{"formula": "GeS", "sg": "P63/mmc", "experiment": "GeS (orthorhombic, Pnma): formation enthalpy -69 kJ/mol", "xc": "DFT-PBEsol", "remark": "doubtful: it includes the strain energy of another functional's geometry", "E_form [eV atom⁻¹]": -0.2}
{"formula": "CaF2-type NiSi2", "xc": "DFT-PBE", "remark": "without LO-TO splitting", "top zone-centre optical mode [cm⁻¹]": 312}
{"formula": "TiCrC2", "sg": "R-3m", "case": "under biaxial strain of +1.6% in the (0001) plane", "xc": "DFT (LDA)", "D(E) averaged from about 0.2 eV below to about 0.2 eV above EF [states/eV per atom]": 0.562, "mean Fermi velocity ⟨vF⟩ [10⁵ m/s]": 2.654}
{"formula": "TaMnFe4", "sg": "P-6m2", "xc": "DFT-PBE", "remark": "doubtful: it includes the strain energy of another functional's geometry", "E_form [eV atom⁻¹]": -0.1}
{"formula": "ordered InSb0.75As0.25", "sg": "P-43m", "xc": "DFT-PBE", "mean atomic volume [Å³ per atom]": 35}
{"formula": "Si2CSn", "sg": "Pmm2", "case": "at 3 GPa", "xc": "DFT-PBEsol", "D(E) averaged from about 0.2 eV below to about 0.2 eV above EF [states/eV per atom]": 0.248, "mean Fermi velocity ⟨vF⟩ [10⁵ m/s]": 8.732}
{"formula": "BaTiO3", "sg": "Pm", "experiment": "BaTiO3 (tetragonal, P4mm): smallest direct gap 3.13 eV (single crystal, 298 K, from k^2 extrapolation, optical absorption edge)", "xc": "HSEsol", "theoretical Eg (direct) [eV]": 3.722}
{"formula": "ordered W0.5Mo0.5Te2", "case": "2D form", "xc": "hybrid DFT (HSE06)", "theoretical electronic band gap [eV]": 1.6}